DFT results

Within HSE06 (partly with r2SCAN force constants) + T-matrix and Boltzmann transport, a W-on-Si substitution (W$_{Si}$) in 3C-SiC (defect conc. 1E20/cm³, zero charge, 2 unpaired e⁻) (remark: the same calculation in r2SCAN missed its lab check; leaves out scattering by the defect's spin or reorientation; from a small supercell, whose images affect the defect strongly) is found to have a lattice thermal conductivity at 300 K (free paths limited by boundaries to 20 nm) of 31.7 W/(m K), a lattice thermal conductivity at 300 K (free paths limited by boundaries to 100 nm) of 72.1 W/(m K) and a lattice thermal conductivity at 300 K (free paths limited by boundaries to 1000 nm) of 115 W/(m K).